DFT results

According to r2SCAN+rVV10//rev-vdW-DF2, the reaction HMe-amd* → Me-amd* + H* on Al/Co-terminated CoAl(110) (HMe-amd: N,N'-dimethylacetamidine, Me-amd: N,N'-dimethylacetamidinate) (remark: the same calculation in rev-vdW-DF2 missed its lab check; the slab's lower magnetic state isn't used) has a transition-state energy relative to the adsorbed reactant of 0.74 eV and a transition-state level on the energy profile, with the gas-phase reactant as zero of -1.44 eV.
According to r2SCAN+rVV10//rev-vdW-DF2, the reaction CHCHCO* → CHCHC* + O* on Rh(211) (remark: not checked against measurements; the slab's lower magnetic state isn't used) has a ΔrE for separately adsorbed species of -0.49 eV.